With PBE+D3(BJ), we obtain for a 2D slab of Sn3GeSe8 (#164) (1 ML) an IP of 5.85 eV.